{"compound": "MgCoO2", "space_group": "P4/mmm", "method": "r2SCAN+U", "G-modulus [GPa]": 107, "Young's modulus (Y) [GPa]": 267}
{"compound": "KCu2H3P2O8F2", "space_group": "C2/m", "method": "r2SCAN+U", "G-modulus [GPa]": 26, "Young's modulus (Y) [GPa]": 66}
{"compound": "SrAg2SnS4", "space_group": "I222", "method": "r2SCAN+rVV10", "G-modulus [GPa]": 17, "Young's modulus (Y) [GPa]": 45}
{"compound": "ScNi4Sn", "space_group": "F-43m", "method": "r2SCAN meta-GGA", "G-modulus [GPa]": 66, "Young's modulus (Y) [GPa]": 174}
{"compound": "Mg2VSbO6", "space_group": "R3", "method": "r2SCAN+U", "G-modulus [GPa]": 90, "Young's modulus (Y) [GPa]": 233}
{"compound": "Sm3Ga2Sn3", "space_group": "Cmcm", "method": "r2SCAN meta-GGA", "G-modulus [GPa]": 40, "Young's modulus (Y) [GPa]": 101}
{"compound": "Ni5Os2", "space_group": "C2/c", "method": "r2SCAN meta-GGA", "G-modulus [GPa]": 110, "Young's modulus (Y) [GPa]": 293}
{"compound": "TaNb4Sb4", "space_group": "I4/m", "method": "r2SCAN+rVV10", "G-modulus [GPa]": 60, "Young's modulus (Y) [GPa]": 153}
{"compound": "MoCr3", "space_group": "Cmcm", "method": "DFT-LDA", "G-modulus [GPa]": 124, "Young's modulus (Y) [GPa]": 326}
{"compound": "MgCd2Se3", "space_group": "Imm2", "method": "r2SCAN meta-GGA", "G-modulus [GPa]": 16, "Young's modulus (Y) [GPa]": 43}
{"compound": "CoSbTe", "space_group": "P2/m", "method": "r2SCAN+rVV10", "G-modulus [GPa]": 68, "Young's modulus (Y) [GPa]": 166}
{"compound": "Nd3Rh3Si", "space_group": "Cmcm", "method": "r2SCAN meta-GGA", "G-modulus [GPa]": 24, "Young's modulus (Y) [GPa]": 68}